Computed values

formula & functional & valence band lineup (film measured from the substrate) [eV] & conduction band lineup (film measured from the substrate) [eV] \\
\hline
monoclinic Cu₂SiSe₃(010)/cubic Rb₂O(110) stack & r2SCAN+rVV10 with HSE06 band edges & -0.0108 & -1.34 \\
hexagonal CaIn₂P₂(0001)/tetragonal BaS₃(101) stack & r2SCAN+rVV10 with HSE06 band edges & 2.01 & 0.697 \\
orthorhombic RuSb₂(010)/tetragonal AlInAs₂(100) [zincblende (110)] stack & r2SCAN+rVV10 with HSE06 band edges & -0.0849 & -0.961 \\
F-43m CdSe(110) on I-42d CuGaSe2(101) & r2SCAN+rVV10 with HSE06 band edges & -0.610 & -0.583 \\
P63/mmc K3P(0001) on Pmc21 AlInN2(010) [wurtzite (10-10)], fit 2 & r2SCAN+rVV10 with HSE06 band edges & 1.62 & -0.0173 \\
P-3m1 MgBr2(0001) on Fd-3m Si(111), fit 2 & r2SCAN+rVV10 with HSE06 band edges & -2.80 & 1.55 \\
hexagonal AgCoO₂(0001)/cubic CaS(100) stack & r2SCAN+rVV10 with HSE06 band edges & 1.96 & 1.36 \\
rhombohedral InBO₃(101̄4)/tetragonal TeO₂(100) stack & r2SCAN+rVV10 with HSE06 band edges & -0.802 & -0.168 \\
cubic SrS(100)/tetragonal Sr₄P₂O(001) stack & r2SCAN+rVV10 with HSE06 band edges & -1.63 & -0.117 \\
P42/mmc PtS(110) on Pbam PbZrO3(011) & r2SCAN+rVV10 with HSE06 band edges & 1.29 & -0.674 \\
cubic LiBr(100)/cubic BaS(100) stack & r2SCAN+rVV10 with HSE06 band edges & -0.710 & 2.36 \\
tetragonal MgF₂(110)/tetragonal XeF₂(101) stack, fit 3 & r2SCAN+rVV10 with HSE06 band edges & -1.73 & 4.02 \\
rhombohedral IrF₃(101̄4)/cubic SrF₂(110) stack & r2SCAN+rVV10 with HSE06 band edges & 3.41 & -2.43 \\
hexagonal WS₂(0001)/orthorhombic perovskite BaTiO₃(100) stack & r2SCAN+rVV10 with HSE06 band edges & 1.67 & -0.345 \\
tetragonal Cu₂ZnSiTe₄(001)/B3 AlSb(100) stack, fit 2 & r2SCAN+rVV10 with HSE06 band edges & -0.632 & -1.31 \\
cubic KBr(100)/cubic BaS(100) stack & r2SCAN+rVV10 with HSE06 band edges & -1.42 & 1.03 \\